Simulation summary

Cs5CuAs2 in R-3m; DFT (PBEsol); Debye temperature from elastic constants 114.1 K
CoNi2Cu2Al5 in P4mm, zinc dopant on an aluminum site (next to 6 Al, 4 Co and 4 Cu), 1 out of 20; DFT (PBEsol); density of states within about 0.4 eV of the Fermi energy 0.361 states/eV per atom; spin polarization near E_F 3.20 %; maximum local spin moment 0.396 μB
FeB-type zirconium monogermanide, tantalum dopant on a zirconium site, 1 out of 16; r2SCAN+SOC (remark: doubtful: the average over energy may be far from the value at the Fermi level itself, and can even change the other way); density of states within about 0.4 eV of the Fermi energy 0.305 states/eV per atom
CdZn3S3Se in Pma2, neutral Zn vacancy (next to 3 S and 1 Se), 32-atom cell, from the pure elements; r2SCAN+rVV10; formation energy E_f 4.23 eV
Ca2Au3InAl4 in P-4m2, Hg substituting for In, 1 in 4; DFT (r2SCAN); substitutional energy 0.13 eV
Ni5Au4 in I4/mmm; DFT (PBEsol); mean atomic volume 13.4 Å3/atom
hafnium nitride(10-10) slab in P6_3/mmc, thickness t = 10.8 Å; PET-OMat-S (machine-learned potential); surface energy σ 1.54 J/m²
CsScMnBr6 in P312, (11-20) surface, 6.8 Å film; hybrid DFT (HSE06); magnetization M 0.56 μB/atom